At the transition-state theory on rev-vdW-DF2//r2SCAN+rVV10 (no better than guessing on published processes) level, the initial uptake of Mo(C6H6)2 with no inhibitor on H/Si(100)-(2×1) (1 H per dimer atom) vs a-SiO₂ (OH density 4.1 nm⁻²) (precursor partial pressure 10 Pa) (remark: this method missed its lab check on sticking probabilities; first steps on ideal surfaces, not a film's selectivity; one patch of a glass that a learned potential made; the limits are for a further step that takes 1 s or no time; the slab has a lower form; this approach missed its lab check on selectivity; uptake on H-terminated Si is rough; uptake on SiO2 may be too low) shows a lower limit of the log10 uptake rate ratio (H-terminated Si/SiO₂) at 150 °C of -11.5, a lower limit of the log10 uptake rate ratio (H-terminated Si/SiO₂) at 250 °C of -9.0, a lower limit of the log10 uptake rate ratio (H-terminated Si/SiO₂) at 350 °C of -7.4, an upper-bound log10 relative uptake rate on H-passivated Si with respect to SiO₂ at 150 °C of -8.0, an upper-bound log10 relative uptake rate on H-passivated Si with respect to SiO₂ at 250 °C of -3.7 and an upper-bound log10 relative uptake rate on H-passivated Si with respect to SiO₂ at 350 °C of -0.7.